Simulation summary

CsN$_{3}$ (100) (I4/mcm) on top of Cu$_{2}$CdSiS$_{4}$ (010) (Pmn2$_{1}$) / r²SCAN+rVV10 with HSE06 band edges / valence offset (film less substrate): -1.62 eV / conduction offset (film less substrate): 1.42 eV